Simulation summary

| Formula | Theory | Remark | Result |
|---|---|---|---|
| gas-phase reaction [ZnH(vinyl)]2 → 2 ZnH(vinyl) | ωB97M(2)//PBE0-D3(BJ) | not checked against measurements | enthalpy change of dissociation at 298 K 39.9 kJ/mol |
| the gas-phase reaction Cu4I4 → 4 CuI | ωB97M(2)//PBE0-D3(BJ) | not checked against measurements | ΔHd at 298 K (dissociation) 779.4 kJ/mol |